We ran optB88-vdW on Sn4NbSc (space group #97) (+0.75% (110) biaxial strain) and found that its DOS within ~0.2 eV of EF is 0.733 states/eV per atom. When CuCdGeSiO6 (space group #146) is calculated with PBEsol+D3(BJ), the DOS within ~0.2 eV of EF is 0.309 states/eV per atom, the spin polarization around the Fermi energy is -99.40 % and the maximum spin magnetic moment on a single atom is 0.601 μ_B.